Calculated properties

hybrid DFT (HSE06) run on regular Si atom (as a self-trapping site) near the interface of HfO2/SiO2 on Si(110), d = 0.2 Å on the amorphous HfO2 side of interface 3 (second SiO2/HfO2 interface), coordinated by 4 O (remark: one site in one model; shallow levels aren't counted) finished: stable charge across the gap of Si = 0.00 e
DFT (r2SCAN) run on O vacancy with added 2 H near the interface of SiO2 on Si(001) (model 3), in the amorphous SiO2, 1.8 Å away from interface 1 (remark: one site in one model; shallow levels aren't counted; its depth differs with its charge) finished: stable charge across the gap of Si = 0.00 e